Simulation summary

## amorphous HfO2 bearing 6.7 fluorine atoms per square nanometer, surface Hf atom (bonded to 5 O and F, and to F of the adsorbate; 3.2 Å below the adsorbate-free surface's top heavy atom; one of 2 alike) beside reacted XeF2 (split into Xe (with no bond to the surface) and 2 × F (on Hf)), surface concentration Γ = 0.84 nm⁻²
PBEsol ΔSCF on r2SCAN+rVV10 geometries results
remark: its lab check passed, but had no case like this; one small patch, and a learned potential made the glass; the surface is metastable, as it has a lower form; its calibration, in a metal, may not carry over; other products may be lower; less sure for a transition metal in a compound
core-level Hf 4f7/2 binding energy (from the vacuum level of the adsorbate-free surface, calibrated to one measured line): 21.94 eV